{"formula": "iridium thermal ALD on the Ir(111) surface by alternating Ir(CH2CHCH2)(CO)3 and (CH3)3CNH2 pulses", "case": "doses: 10 Pa for 2 s then 100 Pa for 10 s, with 5 s purges", "xc": "a mean-field microkinetic model on optB88-vdW//rev-vdW-DF2 (worse than guessing on published processes)", "remark": "this model missed its lab check; the model has no sink for the precursor's carbon, so any that stays limits growth; unlimited, CVD-like growth from an endless supply of gas, with solid C favoured; not yet steady", "net Ir deposition per ALD cycle at 100 °C [atoms/nm²]": 2.8}